- Al7Co2Fe2 (C2/m): PBEsol+DMFT max. long-lived d moment (PM state) 0.685 μB, highest instantaneous on-site magnetic moment of the d electrons 1.791 μB, quasiparticle mass enhancement 1.741
- NbTaO5 (P2/m), neutral Nb_{i}, 28-atom cell: DFT (PBEsol) (remark: doubtful: the moment doesn't fit the electron count, so bands are partly filled on this k-mesh) computed width of the largest electronic gap close to EF 0.889 eV, computed ε(lowest unoccupied) − ε(highest occupied) 0.000 eV